{"formula": "La2Pd3CuGa4", "sg": "P-4m2", "case": "-1.6% uniaxial strain along [100]", "xc": "DFT-r2SCAN", "average volume per atom [Å^3/atom]": 19}
{"formula": "WTa4C5", "sg": "R3m", "xc": "vdW-DF2", "remark": "doubtful: it includes the strain energy of another functional's geometry", "E_form [eV per atom]": -0.1}
{"formula": "Zr2Sn", "sg": "I4/mcm", "xc": "OFR2", "mean density of states in a window of roughly ±0.2 eV centred on EF [states/eV per atom]": 0.505}
{"formula": "KTlBr2", "sg": "R-3m", "case": "on the lattice of KTlI2", "xc": "SevenNet-0 (machine-learned potential)", "compression modulus [GPa]": 4}
{"formula": "Hf2Nb2B3", "sg": "C2/m", "xc": "DFT-PBEsol", "average volume per atom [Å^3/atom]": 14}
{"formula": "Ag8CuSn3", "sg": "P3m1", "case": "at 2 GPa", "xc": "rVV10", "average volume per atom [Å^3/atom]": 20}
{"formula": "Ti17O47", "sg": "P2/m", "xc": "PBEsol+SOC", "mean density of states in a window of roughly ±0.4 eV centred on EF [states/eV per atom]": 0.486, "max. atomic spin moment ms [μB]": 0.818, "largest orbital moment magnitude on any atom [μB]": 0.006}
{"formula": "PdCuAu6", "sg": "I4/mmm", "xc": "PET-OMat-S (machine-learned potential)", "C44 [GPa]": 28.54, "VRH Poisson's ratio": 0.439, "isotropic aggregate VP [km s⁻¹]": 3.123, "S-wave velocity of the polycrystalline material [km s⁻¹]": 1.033, "θD^el [K]": 136.5}